{"formula": "TiO2", "sg": "P42/mnm", "case": "rutile-type structure, in tension along [001], other stresses relaxed", "xc": "r²SCAN", "remark": "past the first instability in r2SCAN", "distance between the Ti-O neighbours that the load stretches most (at 15% tensile strain) [Å]": 2.087, "distance between the Ti-O neighbours that the load stretches most (at 17.5% tensile strain) [Å]": 2.113, "distance between the Ti-O neighbours that the load stretches most (at 20% tensile strain) [Å]": 2.140, "distance between the Ti-O neighbours that the load stretches most (at 22.5% tensile strain) [Å]": 2.168, "distance between the Ti-O neighbours that the load stretches most (at 25% tensile strain) [Å]": 2.197, "distance between the Ti-O neighbours that the load stretches most (at 27.5% tensile strain) [Å]": 2.226}